Task: estimate the DFT-LDA result for C1 Ge1 Sn2(11-20) (R3m) (7.7 Å thick).
Answer: conduction band minimum below the vacuum level 4.32 eV